CeNi2Si2 [I4/mmm], neutral Si vacancy, 25-atom cell, from the pure elements by HSE06 (remark: doubtful: it includes the strain energy of another functional's geometry) → E$_f$ 3.33 eV
Al$_5$InPAs$_5$ [P3m1], neutral vacant In site (VIn), pure-element reservoirs, 48-atom supercell by LDA (remark: doubtful: it includes the strain energy of another functional's geometry) → E$_f$ 3.03 eV
Ir$_5$Sc$_4$Y [P4/mmm], neutral vacant Sc site (VSc) (14-fold site), pure-element reservoirs, 40-atom supercell by HSE06 (remark: doubtful: it includes the strain energy of another functional's geometry) → E$_f$ 4.45 eV
Sr$_3$Li$_4$Si$_2$N$_6$ [C2/m], neutral native Li interstitial ($\mathrm{Li_{i}}$), pure-element reservoirs, 45-atom supercell by HSE06 (remark: doubtful: it includes the strain energy of another functional's geometry) → E$_f$ 2.31 eV
ScGe3 [Cmcm], neutral N interstitial, 32-atom cell, Sc-rich by PBEsol → E$_f$ 0.46 eV
ordered In$_{0.25}$Ga$_{0.75}$Sb [Pm], neutral vacant Sb site (VSb) (site 2 of 4), pure-element reservoirs, 32-atom supercell by r2SCAN (remark: doubtful) → E$_f$ 2.64 eV
Pt3S2Se2Te2 [Cm], neutral S interstitial, 36-atom cell, from the pure elements by HSE06+D3(BJ) (remark: doubtful: it includes the strain energy of another functional's geometry) → E$_f$ 1.07 eV
tetragonal Fe2B [I4/mcm], neutral Fe-on-B antisite, 24-atom cell, Fe-rich by SevenNet-0 (machine-learned potential) → E$_f$ 0.69 eV
Zn$_2$CdRb$_2$S$_4$ [C2/m], neutral vacant Cd site (VCd), pure-element reservoirs, 36-atom supercell by PBEsol → E$_f$ 3.17 eV
Hg$_3$S$_2$Se [Cm], neutral vacant Hg site (VHg) (next to 2 S and 2 Se), pure-element reservoirs, 36-atom supercell by HSE06 (remark: doubtful: it includes the strain energy of another functional's geometry) → E$_f$ 3.18 eV
Mo4STe7 [P1], neutral Te vacancy (site 7 of 7), 24-atom cell, from the pure elements by r2SCAN+rVV10+SOC (remark: doubtful: it includes the strain energy of another functional's geometry) → E$_f$ 2.79 eV
VBa$_2$PO$_7$ [Cm], neutral vacant O site ($\mathrm{Va_{O}}$) (site 1 of 5), pure-element reservoirs, 33-atom supercell by HSE06 → E$_f$ 4.45 eV